PBEsol+DMFT gives the Pt-Ni compound PtNi in Pmmn a largest screened d-shell local moment in the paramagnetic phase of 0.342 Bohr magnetons, a maximum equal-time d-shell moment of 1.061 Bohr magnetons and a QP mass enhancement of 1.700.